Computed values

reaction of SiF3–OSi(OSiH3)3 (model compound for SiO2) with HF and the H3O⁺ ion that cleaves the Si–O linkage in water, associative reaction path, 1 M etchant as a preformed complex, 3 added explicit waters / ωB97M-V/SMD//B3LYP-D4 (remark: this method missed its lab check; the change with temperature is unreliable) / activation free energy at 80 °C (largest rise from the reactants or any earlier minimum) 58.7 kJ mol⁻¹ / log10 of the reaction rate per bond in 1/s from the Eyring equation at 80 °C with the preassociated etchant complex at 1 M 4.2